First-principles data

TiC2O6 (C222, No. 21) by DFT (PBE) → hole eff. mass (directional harmonic avg.) 2.242 m_0